Calculated properties

With r2SCAN meta-GGA, we obtain for Mo (bcc) sigma-5 (310)[001] symmetric tilt boundary containing Au (most favorable segregation site, 1 solute per 0.78 nm²) a distance from the Au solute to the nearest Mo atom of 2.66 Å, a net Bader charge of the Au solute of -1.06 e and an atomic volume of the Au solute (Voronoi) of 18.0 Å^3.